Calculated properties

Calculations on a S dopant on an O site adjacent to a Zr dopant on a Si site in α-quartz SiO₂ (net spin moment: 1 μB for charge +3, 0 μB for charge +2, metastable defect configuration for charge +2) with r²SCAN (remark: it has rearranged away from the named sites; an unsure charge correction; from an extrapolated curve; such values missed their lab check) yield a relaxation energy (charge +3, from the geometry of charge +2) of 1.68 eV.

With PBEsol, we obtain for the band of the symmetric Ru-O stretch of O bonded to two Ru (one mode per cell) at the reacting site after the step RuO4 → RuO3* + O* on clean Ru(0001) surface (1.0 nm² per periodic cell) (remark: not checked against measurements; the product may have lower forms) an infrared intensity (per cell, field normal to the surface) of 4.5 km/mol.